Simulation summary

Task: estimate the DFT-PBEsol result for random vacancies on the Ta sublattice of tantalum mononitride (space group No. 187) (24% of Ta sites, equivalent to 11.8 per 100 total lattice sites) (remark: a cell changed shape, which a film might not allow).
Answer: root mean square deviation (RMSD) of atomic positions from the lattice sites 0.25 Å and largest principal strain against the perfect crystal at equal volume (in any cell, uncertain by up to 2 points) 3.5 %

Task: estimate the PBE0-D3(BJ) result for the gas-phase reaction Al(CH3CH(CH2)CH3)2(acac) → Al(CH3CH(CH2)CH3)(acac)(CH3) + CH3CHCH2 (acac: acetylacetonate) (remark: not checked against measurements).
Answer: ΔH_298K of reaction 89.0 kJ mol⁻¹ and ΔS_rxn (298 K, 1 bar) 203 J/(mol K)

Task: estimate the DFT (LDA) result for La,Ce-codoped polar orthorhombic (Pca2_1) Hf0.5Zr0.5O2 with La on 6.25% and Ce on 3.12% of the cation sites and compensating vacancies on 1.56% of the O sites (stress-free, one Zr15Hf14La2CeO63 SQS, monodomain, 1 = long axis, 3 = polarization direction with fluorite as the nonpolar reference) (remark: not checked against measurements).
Answer: elastic constant C11 371 GPa, elastic constant C22 371 GPa, elastic constant C33 375 GPa, elastic constant C23 135 GPa, elastic constant C13 134 GPa and elastic constant C12 154 GPa

Q: What does ωB97M-V//r2SCAN+rVV10 give for the etch step *OH + *OH → *O + H2O(g) (H2O forming from OH and a neighbouring OH; once the site has reacted with 2 HF) on bare amorphous HfO2 (1.19 nm² cell) (remark: not checked against measurements; a better way to the gas may need less; one patch of a glass that a learned potential made)?
A: The product desorption energy is 1.10 eV.

Q: What does r2SCAN-D4/SMD//B3LYP-D4 with no outer waters give for the aqueous conversion of [Cu(NH3)3(H2O)2]²⁺ (square pyramidal, doublet) to [Cu(NH3)3(H2O)]²⁺ (square planar, doublet) (any H2O consumed or released counted as liquid water) (remark: not checked against measurements)?
A: The standard Gibbs free energy change at 25 °C is 8.9 kJ mol⁻¹.

Task: estimate the DFT-r2SCAN result for Co on Ag's site next to a vacancy of Ag in Ag (space group Fm-3m) (in the lowest form on its migration path) (remark: a rival form or path lies close; the same calculation in PBEsol missed its lab check).
Answer: lowest principal elastic dipole moment (positive sign: defect expands the lattice) -6.6 eV, intermediate eigenvalue of the elastic dipole tensor (positive for lattice expansion) -6.5 eV and P_1 (elastic dipole principal values ordered P_1 ≥ P_2 ≥ P_3, positive for dilatation of the crystal) -6.5 eV

Task: estimate the LAK on r2SCAN geometries result for an O atom (neighbours Zn at 2.02 Å (which has 4 O), In at 2.15 Å (5 O), In at 2.17 Å (5 O), In at 2.22 Å (6 O); H at 2.26 Å; 2.26 Å from the defect) at interstitial H (charge -1; as H on metal; nearest metals In at 1.7 Å, In at 2.2 Å, Zn at 2.3 Å, Zn at 3.4 Å and In at 3.5 Å) in non-crystalline In–Ga–Zn oxide with [In]:[Ga]:[Zn] = 10:1:1 (remark: such values missed their lab check; a learned potential made the glass; usually not the lowest form at this charge; includes a lasting rearrangement of the glass).
Answer: ¹⁷O C_Q -2.58 MHz and EFG tensor asymmetry 0.22

Task: estimate the ωB97M-V//ωB97X-D3(BJ) result for gaseous Al2Cl6 (name: aluminium trichloride dimer).
Answer: change in cation energy upon geometry optimization from the neutral structure -0.90 eV

Task: estimate the r2SCAN+rVV10 result for a single Ti adatom at a type-A step edge (square microfacet) of Ni(111) (remark: this method missed its lab check on metal adatoms).
Answer: E_ads at the step foot (vs. free atom, negative = bound) -5.751 eV

Task: estimate the DFT-r2SCAN result for single H atom adsorbed on the fcc Al(100) surface in each periodic cell (cell cross-section parallel to the surface: 128 Å²) (remark: not checked against measurements).
Answer: fraction of reflected electrons with conserved in-plane wavevector 0.90 and interband reflection probability of electrons 0.01

Task: estimate the DFT-HSE06 result for a regular Si-Si bond with added F near the interface of nitrided SiO2 on Si(001) (1.2 angstroms inside the silicon from interface 1) (remark: one site in one model; the defect moves or rebonds away from this site).
Answer: net magnetic moment (spin only) in charge state 0 1 μB, nearest-neighbor distance of the F atom, to Si, charge state 0 1.62 Å, intrinsic atomic orbital (IAO) partial charge of F in charge state 0 -0.54 e and max. Hirshfeld spin per atom (Si, q = 0) 0.52 μB

Q: What does harmonic transition-state theory on rev-vdW-DF2 give for the reaction MoH2Cp2* → MoHCp2* + H* on Mo(110) precovered with 1.7 (Cp) per nm² (simulation cell of 1.75 nm² in the surface plane) (remark: this method missed its lab check on clean surfaces' barriers; may be too fast, as any rise to the separated fragments isn't counted)?
A: The log10 k_f(200 °C) in s⁻¹ is 9.7, the log10 k_f(300 °C) in s⁻¹ is 10.4, the log10 k_f(400 °C) in s⁻¹ is 10.9 and the log10(reaction probability per collision from the gas) at 300 °C, site blocking by the layer ignored is 0.0.

Task: estimate the r2SCAN-D4//ωB97X-D3(BJ) result for the formation of the TaF3⁺/OH⁻ ion pair in electron collisions with free TaF3(OH) molecules (remark: not checked against measurements).
Answer: minimum energy thermochemically required for the reaction at 0 K 11.29 eV

Task: estimate the r2SCAN+rVV10 result for cerium-doped tetragonal-phase HfO2 (P42/nmc), doping level 6.25% of cation sites (in-plane lattice fixed to the polar phase's (001) plane at -3% biaxial strain, most stable orientation of this phase, one Hf30Ce2O64 special quasirandom structure) (remark: this method missed its lab check; functionals disagree widely).
Answer: ε_r^S (static, mean) 50.9, static dielectric constant ε_33 along the film normal (fixed strain, 4-fold axis along the normal) 17.6, ε_min^S (static, smallest principal value) 17.6, intermediate principal static dielectric constant (strain-clamped) 56.8 and largest eigenvalue of the static dielectric tensor at fixed strain 78.2

Q: What does RPBE//rev-vdW-DF2 give for the dissociation of adsorbed TiBr into adsorbed Ti and Br on the Al-terminated γ-TiAl(110) surface (remark: the top lies below the separated reactants or products)?
A: The E_a from the adsorbed reactant is 0.87 eV.

Q: What does HSE06-D3(BJ) on r2SCAN+rVV10 geometries give for ML PtSe2 atop polar ML CuInP2Se6 (commensurate √3×√3/1×1 stack, 30° relative rotation, matching strain applied to the polar layer, its dipole moment directed towards PtSe2, which faces its copper side) (remark: not checked against measurements)?
A: The electrostatic potential difference (top vacuum minus bottom vacuum) is 0.167 V.

Task: estimate the DFT (LDA) result for perovskite SrTiO3 with 4 Sr replaced by Ca in a supercell of 8 formula units (one quasi-random cell, (001) film clamped to the lattice of SrMoO3, space group Pm, pseudocubic axes a ≤ b) (remark: the same calculation in PBEsol on the r2SCAN+rVV10 structure missed its lab check; for one orientation of the dopants).
Answer: ε_∞ along a 5.37, ε_∞ along b 5.63 and cc component of the high-frequency dielectric tensor ε_∞ 5.92

Task: estimate the HSE06 on r2SCAN geometries result for an O atom (bonded to 3 In and 1 Zn; 3.15 Å from the defect) at an O vacancy (charge +2; the missing O was bonded to 1 In and 3 Zn; nearest metals Zn at 2.0 Å, Zn at 2.2 Å, Zn at 2.5 Å, In at 2.6 Å and Zn at 3.4 Å) in amorphous In-Zn-O with In:Zn = 1:1 (remark: such values missed their lab check; a learned potential made the glass).
Answer: ¹⁷O C_Q -2.60 MHz

Task: estimate the r2SCAN+rVV10 result for Si-substituted Pca2₁ ZrO2, 3.12% of cation sites (σ = 0, Zr31SiO64 SQS (one configuration), homogeneous P reversal through P4_2/nmc) (remark: not checked against measurements).
Answer: ΔE between final and initial polarization states, E_final − E_initial, with dopants kept on their original sites 0.2 meV per formula unit and spontaneous polarisation along c, taken as half the switched charge 47.5 μC/cm2

Task: estimate the transition-state theory on HSE06-D3(BJ)//r2SCAN+rVV10 result for the reaction [C2H3O2]* + HfCp2Cl2 → Cl* + [C2H3O2]Hf(C5H5)2Cl (HfCp2Cl2 = dichlorobis(cyclopentadienyl)hafnium) at a full inhibitor layer of acetic acid (bound by AcOH + NH2* → C2H3O2* + NH3; 4.3 per nm²) on amorphous Si3N4 film surface with NH2 and NH site densities of 4.3 and 4.3 nm⁻², respectively (10 Pa gas pressure, 1.16 nm² cell) (remark: not checked against measurements; from a constrained structure, not a true saddle; its edge-sharing tetrahedra may be unusually reactive; one patch of a glass that a learned potential made; the slab has a lower form; with estimated vibrations).
Answer: Arrhenius E_a of the reaction from the adsorbed state at 250 °C 2.70 eV, log10 of the forward rate constant from the adsorbed state (s⁻¹) at 250 °C -14.6 and log10 of the reactive sticking coefficient at 250 °C -24.1

Task: estimate the PBE0-D3(BJ)//ωB97X-D3(BJ) result for the gas-phase ion-pair formation e⁻ + AlCl(OiPr) → Al(OiPr)⁺ + Cl⁻ + e⁻ (remark: not checked against measurements).
Answer: minimum energy thermochemically required for the reaction at 0 K 8.04 eV

Q: What does r2SCAN-D4/SMD//B3LYP-D4 give for acid hydrolysis of the Si–C bond in the low-k organosilicate cluster model Si(CH3)2(OH)-CH3 by aqueous H3O⁺ (with 3 extra explicit water molecules and 1 M etchant, via a direct route with no adduct, other than the lowest route identified) (remark: this method missed its lab check; probably too high, as the hydronium must stay beside the bond)?
A: The Gibbs energy of activation at 25 °C taken as the largest increase from the reactants or any preceding minimum is 148.9 kJ mol⁻¹.

Task: estimate the ωB97M-V//ωB97X-D3(BJ) result for the gas-phase dissociative ionization e⁻ + Fe(CO)3(NCMe) → Fe(CO)3 + MeCN⁺ + 2 e⁻ (NCMe: acetonitrile) (remark: not checked against measurements).
Answer: minimum energy thermochemically required for the reaction at 0 K 13.03 eV

Q: What does HISS give for an N(Si)2 dangling-bond defect near the Si(111)/Si3N4 interface (d = 0.8 Å into a-Si3N4 from interface 1, E_F − E_V(Si) = 0, H2-molecule chemical potential) (remark: one site in one model; not checked against measurements)?
A: The E_f from the H-passivated site, q = 0 is 2.38 eV and the E_f from the H-passivated site, q = -1 is 2.67 eV.